Computed values

An ordered monolayer of the amine C6H7N (R-NH2 → RNH2*, R = phenyl) on clean tungsten (110) surface (4.04 molecules per nm², 2 per cell) was studied in optB88-vdW on rev-vdW-DF2 geometries (remark: not checked against measurements; noisy by about 0.05 eV), where its work function of the bare surface equals 5.07 eV. An ordered monolayer of the thiol C6H5F9S (R-SH → RS* + ½ H2, R = 1H,1H,2H,2H-perfluorohexyl) on clean molybdenum (110) surface (2.38 molecules per nm², 1 per cell) was studied in optB88-vdW on rev-vdW-DF2 geometries (remark: not checked against measurements; noisy by about 0.05 eV), where its work function of the bare surface equals 4.85 eV. Within optB88-vdW on rev-vdW-DF2 geometries, an ordered monolayer of the phosphonic acid C11H25O3P (R-PO(OH)2 → RPO3H* + ½ H2, R = undecyl) on clean (100) facet of TiN (3.74 molecules per nm², 1 per cell) (remark: not checked against measurements; noisy by about 0.05 eV) is found to have a work function of the bare surface of 3.20 eV. An ordered monolayer of the thiol C11H24S (R-SH → RS* + ½ H2, R = undecyl) on bare Cu(111) (3.64 molecules per nm², 1 per cell) was studied in r²SCAN+rVV10 on rev-vdW-DF2 geometries (remark: not checked against measurements), where its work function of the bare surface equals 4.95 eV. Within r²SCAN+rVV10 on rev-vdW-DF2 geometries, an ordered monolayer of the thiol C18H38S (R-SH → RS* + ½ H2, R = octadecyl) on clean gold (111) surface (4.58 molecules per nm², 1 per cell) (remark: not checked against measurements; without the herringbone reconstruction) is found to have a work function of the bare surface of 5.25 eV. An ordered monolayer of the thiol C11H25NS (R-SH → RS* + ½ H2, R = 11-aminoundecyl) on clean ruthenium (0001) surface (4.54 molecules per nm², 2 per cell) was studied in optB88-vdW on rev-vdW-DF2 geometries (remark: not checked against measurements; noisy by about 0.05 eV), where its work function of the bare surface equals 5.32 eV.